{"formula": "isolated slab with 8 metal-atom layers built from bulk ferroelectric Pca21 ZrO2 in the (110) orientation", "case": "polar axis c, with 1 × (3 O replaced by 2 N) on each face per 37 Å² cell", "xc": "r²SCAN+rVV10", "remark": "not checked against measurements", "average bond length d_avg of surface N coordinated to 3 metal atoms [Å]": 2.14, "average q_Bader of surface N bound to 3 cations [e]": -1.76, "average bond length d_avg of surface O coordinated to 3 metal atoms [Å]": 2.12, "average q_Bader of surface O bound to 3 cations [e]": -1.32}